{"formula": "SnPdTe3Se", "sg": "P3m1", "xc": "PET-OMAD-S (machine-learned potential)", "elastic stiffness coefficient c44 [GPa]": 14.02, "νH": 0.381, "polycrystalline longitudinal sound velocity [km/s]": 3.335, "polycrystalline transverse sound velocity [km/s]": 1.461, "θD from the mean sound velocity [K]": 167.4}
{"formula": "Ta2NbSiC4", "sg": "P3m1", "xc": "PET-OMAD-S (machine-learned potential)", "elastic stiffness coefficient c44 [GPa]": 51.92, "νH": 0.344, "polycrystalline longitudinal sound velocity [km/s]": 6.031, "polycrystalline transverse sound velocity [km/s]": 2.941, "θD from the mean sound velocity [K]": 417.6}
{"formula": "MgCo2BiO6", "sg": "R3", "xc": "PET-OMat-S (machine-learned potential)", "elastic stiffness coefficient c44 [GPa]": 76.12, "νH": 0.278, "polycrystalline longitudinal sound velocity [km/s]": 5.655, "polycrystalline transverse sound velocity [km/s]": 3.138, "θD from the mean sound velocity [K]": 475.0}
{"formula": "Hg2PbSiP4", "sg": "I-4", "xc": "PET-OMAD-S+D3(BJ) (machine-learned potential)", "elastic stiffness coefficient c44 [GPa]": 39.38, "νH": 0.331, "polycrystalline longitudinal sound velocity [km/s]": 4.019, "polycrystalline transverse sound velocity [km/s]": 2.021, "θD from the mean sound velocity [K]": 238.0}
{"formula": "Pt3AuSn8", "sg": "R-3", "xc": "PET-MAD-S 1.6 (machine-learned potential)", "elastic stiffness coefficient c44 [GPa]": 7.69, "νH": 0.449, "polycrystalline longitudinal sound velocity [km/s]": 3.181, "polycrystalline transverse sound velocity [km/s]": 0.970, "θD from the mean sound velocity [K]": 114.5}
{"formula": "Ba2PtNi3", "sg": "R-3m", "xc": "MACE-MPA-0 (machine-learned potential)", "elastic stiffness coefficient c44 [GPa]": 19.74, "νH": 0.360, "polycrystalline longitudinal sound velocity [km/s]": 3.318, "polycrystalline transverse sound velocity [km/s]": 1.551, "θD from the mean sound velocity [K]": 192.1}
{"formula": "CuNi2IO6", "sg": "R3", "xc": "PET-OMat-S (machine-learned potential)", "elastic stiffness coefficient c44 [GPa]": 25.92, "νH": 0.384, "polycrystalline longitudinal sound velocity [km/s]": 5.572, "polycrystalline transverse sound velocity [km/s]": 2.415, "θD from the mean sound velocity [K]": 364.3}
{"formula": "Fe5GaAl4", "sg": "P4/mmm", "xc": "SevenNet-l3i5 (machine-learned potential)", "elastic stiffness coefficient c44 [GPa]": 130.2, "νH": 0.292, "polycrystalline longitudinal sound velocity [km/s]": 6.829, "polycrystalline transverse sound velocity [km/s]": 3.699, "θD from the mean sound velocity [K]": 538.2}
{"formula": "Sn5Ge10Pb", "sg": "P3m1", "xc": "MACE-MPA-0 (machine-learned potential)", "elastic stiffness coefficient c44 [GPa]": 18.86, "νH": 0.319, "polycrystalline longitudinal sound velocity [km/s]": 3.762, "polycrystalline transverse sound velocity [km/s]": 1.941, "θD from the mean sound velocity [K]": 213.0}
{"formula": "HfMgTi2Sb2", "sg": "I4mm", "case": "on the lattice of HfMgTi2Bi2", "xc": "r2SCAN meta-GGA", "elastic stiffness coefficient c44 [GPa]": 28.58, "νH": 0.278, "polycrystalline longitudinal sound velocity [km/s]": 4.129, "polycrystalline transverse sound velocity [km/s]": 2.290, "θD from the mean sound velocity [K]": 269.2}
{"formula": "Hf3VFe8", "sg": "R3m", "xc": "PET-OMat-S (machine-learned potential)", "elastic stiffness coefficient c44 [GPa]": 62.64, "νH": 0.274, "polycrystalline longitudinal sound velocity [km/s]": 4.564, "polycrystalline transverse sound velocity [km/s]": 2.548, "θD from the mean sound velocity [K]": 354.2}
{"formula": "SnSe2", "sg": "R-3m", "xc": "HSE06+D3", "elastic stiffness coefficient c44 [GPa]": 3.49, "νH": 0.256}
{"formula": "CoNi7", "sg": "P-6m2", "xc": "PET-OMat-S (machine-learned potential)", "elastic stiffness coefficient c44 [GPa]": 62.69, "νH": 0.316, "polycrystalline longitudinal sound velocity [km/s]": 5.841, "polycrystalline transverse sound velocity [km/s]": 3.029, "θD from the mean sound velocity [K]": 456.4}
{"formula": "Mn7InN2", "sg": "P4/mmm", "xc": "MACE-MPA-0 (machine-learned potential)", "elastic stiffness coefficient c44 [GPa]": 78.24, "νH": 0.254, "polycrystalline longitudinal sound velocity [km/s]": 5.577, "polycrystalline transverse sound velocity [km/s]": 3.203, "θD from the mean sound velocity [K]": 470.5}
{"formula": "CuIn2AsSe2", "sg": "I-4m2", "xc": "MACE-MPA-0 (machine-learned potential)", "elastic stiffness coefficient c44 [GPa]": 28.98, "νH": 0.329, "polycrystalline longitudinal sound velocity [km/s]": 3.765, "polycrystalline transverse sound velocity [km/s]": 1.899, "θD from the mean sound velocity [K]": 211.7}
{"formula": "Sc3In3TiSe8", "sg": "R-3m", "xc": "DFT (PBEsol)", "elastic stiffness coefficient c44 [GPa]": 30.32, "νH": 0.217, "polycrystalline longitudinal sound velocity [km/s]": 3.912, "polycrystalline transverse sound velocity [km/s]": 2.352, "θD from the mean sound velocity [K]": 266.9}